First-principles data

Q: What does rev-vdW-DF2//r²SCAN+rVV10 give for the reaction Sr* + PEt3(g) → Sr(PEt3)* at a top Sr atom (originally bonded to 7 F) on SrF2(111) facet (1.29 nm^2 surface supercell) (remark: not checked against measurements)?
A: The reaction energy of ligand uptake is -0.64 eV.

Task: estimate the HSE06 on r²SCAN geometries result for MgZnO2, Pmc2₁ phase, with 3.12% of O replaced by Cl (1.3 × 10^21 cm^-3) (ordered alloy, periodic array of neutral dopants, site beside 2 Mg and 2 Zn, at the undoped r2SCAN lattice, site symmetry m, no spin-orbit coupling) (remark: this method missed its lab check; another form is close in energy, and other methods may prefer it).
Answer: absorption-edge blueshift of the pristine host in the rigid-band approximation (RBA) at equivalent electron doping 1.117 eV, m*_e,opt of the undoped host in the RBA at matched carrier density 0.488 m_e and unscreened ħω_p (undoped host, rigid bands, same electron concentration) 1.93 eV

Task: estimate the RPBE//rev-vdW-DF2 result for CH2NH* → CH2N* + H* on the Al-terminated NiAl(100) surface.
Answer: E_TS − E_IS, with the adsorbed reactant as initial state 1.86 eV and E_TS − E(gas-phase reactant) -0.28 eV

Q: What does r²SCAN+rVV10 give for Ge(100)-(2×1), with one Cl on each dimer atom, after replacing 3.1 Cl per nm² by F (1.28 nm² cell)?
A: The number of broken back bonds per cell is 0.